PdNiP in P-62m by r²SCAN => heat of formation -0.47 eV/atom
La3Zn2Al in P4/mmm by SCAN (remark: doubtful: it includes the strain energy of another functional's geometry) => heat of formation -0.36 eV/atom
Mn3FeNi2Ge2 in Fmmm by GGA-PBEsol => heat of formation -0.16 eV/atom
MgY2Zn in Fm-3m by HSE => heat of formation -0.23 eV/atom
LaRu2AsP in I4mm by SCAN => heat of formation -1.02 eV/atom
Sb2Se3 in Fdd2 by DFT-LDA (remark: doubtful: it includes the strain energy of another functional's geometry) => heat of formation -0.12 eV/atom; vs expt.: Sb2Se3 (orthorhombic, Pnma): formation enthalpy -127.6 kJ/mol (298 K)
CoCuNi2 in P2/m by MACE-MPA-0 (machine-learned potential) => heat of formation 0.05 eV/atom
potassium ozonide in P21 by r²SCAN+rVV10 => heat of formation -0.64 eV/atom; vs expt.: KO3 (I4/mcm): formation enthalpy -260.2 kJ/mol, or -0.6742 eV/atom (298 K)
TiTaC in R3m by mBEEF (remark: doubtful: it includes the strain energy of another functional's geometry) => heat of formation -0.59 eV/atom
magnesium boron nitride in P4/mmm by vdW-DF3-opt1 => heat of formation -1.02 eV/atom
BaAl2B2O7 in R32 by r²SCAN => heat of formation -3.06 eV/atom
Zr3CuAu2Ga3Sn3 in P-1 by DFT-LDA (remark: doubtful: it includes the strain energy of another functional's geometry) => heat of formation -0.46 eV/atom
Hg2STe in I-42d by GGA-PBEsol => heat of formation -0.15 eV/atom
Au2AgZn in P4/mmm by r²SCAN+D3(BJ)-ATM => heat of formation -0.16 eV/atom
Sr2PdZnN in P4/mmm by MS-B86bl => heat of formation -0.29 eV/atom
InGa2AlSb4 in C2/m by OFR2 (remark: doubtful: it includes the strain energy of another functional's geometry) => heat of formation 0.05 eV/atom
KOsF6 in R-3 by vdW-DF-cx => heat of formation -2.28 eV/atom
Y2Cl2I3Br in P1 by DFT-LDA => heat of formation -2.08 eV/atom
MgZn3Zr4Bi4 in I4mm by optB86b-vdW (remark: doubtful: it includes the strain energy of another functional's geometry) => heat of formation -0.32 eV/atom
CsRb3Br3I in Amm2 by WC (remark: doubtful: it includes the strain energy of another functional's geometry) => heat of formation -1.81 eV/atom
C40 vanadium disilicide in P6422 by GGA-PBEsol => heat of formation -0.59 eV/atom; vs expt.: formation enthalpy -125.52 kJ/mol (298 K)
LuAu4 in I4/mmm by r²SCAN => heat of formation -0.52 eV/atom
Ti2Pt2SnSi in P-4m2 by LAK => heat of formation -0.91 eV/atom
IrRh5Ni3 in P31m by AM05 => heat of formation 0.04 eV/atom
HfV2C in Cmmm by MACE-MPA-0 (machine-learned potential) => heat of formation -0.34 eV/atom
Zn3Ge5 in R-3m by MACE-MPA-0 (machine-learned potential) (remark: doubtful: it relaxed to a cell whose proportions differ from the given one's by over 8%) => heat of formation 0.22 eV/atom
Mg3Zn2In in P4/mmm by HSE (remark: doubtful: it includes the strain energy of another functional's geometry) => heat of formation -0.06 eV/atom
BaSrAg2Se3 in Cm by HSE => heat of formation -1.35 eV/atom
C3BrN in P21/m by vdW-DF3-opt1 (remark: doubtful: it relaxed to a cell whose proportions differ from the given one's by over 8%) => heat of formation 0.71 eV/atom
MgRu2B2 in P4/mbm by AM05 => heat of formation -0.26 eV/atom
MoRh2 in Cmcm by r²SCAN => heat of formation -0.23 eV/atom
ScNiAl2 in Cmcm by r²SCAN => heat of formation -0.70 eV/atom